Computed values

1. interstitial Cl in amorphous In2O3, mean over sites: HISS + transition-state theory with r²SCAN prefactors (remark: a learned potential made the glass; not checked against measurements; a lower hop is often missed; one hop doesn't show how mobile it is) log10 ν for the lowest-barrier Cl move to another site, ν in s⁻¹, q = -1, at 100 °C -12.1, log10 ν for the lowest-barrier Cl move to another site, ν in s⁻¹, q = -1, at 250 °C -4.9, log10 ν for the lowest-barrier Cl move to another site, ν in s⁻¹, q = -1, at 400 °C -0.9
2. H interstitial in amorphous In-Ga-Mg-O (In:Ga:Mg = 1:1:1), averaged over sites: HSE06 (relaxed in HSE06) + transition-state theory with r²SCAN prefactors (remark: a learned potential made the glass; not checked against measurements; only 9 of 18 sites gave a value; a larger cell would probably lower r2SCAN's barrier at some sites) log10 k_hop(100 °C) in s⁻¹, minimum-Ea transfer of H from a metal cation to a lattice oxygen giving OH, charge state -1 -1.4, log10 k_hop(250 °C) in s⁻¹, minimum-Ea transfer of H from a metal cation to a lattice oxygen giving OH, charge state -1 2.8, log10 k_hop(400 °C) in s⁻¹, minimum-Ea transfer of H from a metal cation to a lattice oxygen giving OH, charge state -1 5.1
3. an interstitial O2 molecule in amorphous Ga2O3, mean over sites beside voids: r²SCAN + transition-state theory (remark: a learned potential made the glass; not checked against measurements; only 4 of 8 sites gave a value; it may sooner change its charge at most sites; a lower hop is often missed; one hop doesn't show how mobile it is) log10 of the lowest-barrier hop rate per second for O₂ migration, charge 0, at 100 °C -23.3, log10 of the lowest-barrier hop rate per second for O₂ migration, charge 0, at 250 °C -13.2, log10 of the lowest-barrier hop rate per second for O₂ migration, charge 0, at 400 °C -7.6